r2SCAN+D4 gives Ge₂O₃Cl₂ (space group R3̄) a net moment of 0.00 μB per atom.